First-principles data

Ti5Se4 (I4/m), Pb substituting for Ti (7-fold site), 1 in 15 by MS1 -> DOS within ~0.4 eV of E_F 0.649 states/eV per atom